Simulation summary

Q: What does r²SCAN+rVV10 give for a neutral rhodium vacancy (14-fold site) in tetragonal Ru2Rh3CoAl6 (No. 139) (24-atom cell)?
A: The DOS near E_F (about ±0.4 eV) is 0.234 states/eV per atom.